Computed values

| Formula | Space group | Method | Result |
|---|---|---|---|
| Ga6AlInO12 | P1 | PBEsol | density 5.786 g/cm³; mean distance to the nearest neighbour 1.862 Å; lattice constant a 6.166 Å; lattice constant b 6.325 Å; lattice constant c 6.635 Å; mean distance from Al to its 4 nearest neighbours 1.769 Å |
| CoNi3Al4 | Im-3m | PBEsol | density 6.118 g/cm³; mean distance to the nearest neighbour 2.472 Å; lattice constant a 5.710 Å; mean distance from Co to its 8 nearest neighbours 2.472 Å; mean distance from Ni to its 8 nearest neighbours 2.472 Å |